With HSE06, we obtain for a neutral N interstitial (N_i) in cubic nickel antimonide Ni3Sb in Pm-3n (nickel-rich, 32 atoms/cell) (remark: doubtful: it includes the strain energy of another functional's geometry) a formation energy of 1.43 eV.